First-principles data

When PH3 adsorbed on the clean Ru(10-10) surface (molecular adsorption, coverage 1.09 nm⁻²) is calculated with vdW-DF2 (remark: the same calculation in r2SCAN+rVV10 missed its lab check; at best metastable, as a reacted form is lower in r2SCAN+rVV10), the energy of adsorption, negative when adsorption is favorable is -1.24 eV.

When a Ga atom (bonded to 4 O; 3.53 Å from the defect) at an O vacancy (charge 0; the missing O was bonded to 3 In and 1 Ga; nearest metals In at 1.7 Å, In at 2.3 Å, Ga at 2.5 Å, Ga at 2.8 Å and In at 2.8 Å) in amorphous oxide with a metal composition of In:Ga:Zn = 2:3:1 is calculated with LAK on r2SCAN geometries (remark: such values missed their lab check; a learned potential made the glass), the C_Q(⁷¹Ga) is 16.3 MHz.

We ran DFT (PBEsol) on the band of the bend of NH bonded to two Si (one mode per cell) at the reacting site after the step N-HfCl3* + N2H4 → N-HfCl2(NHNH2)* + HCl (earlier: HfCl4 binds at N-H and loses Cl as HCl) on (0001) surface of β-Si3N4 bearing 6.0 NH2 and 6.0 NH per square nanometer (in-plane cell area of 1.5 nm²) (remark: not checked against measurements; the product may have lower forms; rough, from few k-points) and found that its in-plane infrared intensity Ix + Iy per cell is 160 km/mol.

We ran optB88-vdW//rev-vdW-DF2 on the HCl* to Cl* + H* step over Si-terminated Mo3Si(110) pre-covered by O at 11.8 per nm² (in-plane cell area 1.35 nm²) (remark: the same calculation in rev-vdW-DF2 missed its lab check on clean surfaces' barriers; the layer has a lower arrangement that the search missed; the surface itself rearranges; the clean surface's value is doubtful) and found that its TS energy shift, covered minus clean surface, gas-referenced is 0.62 eV.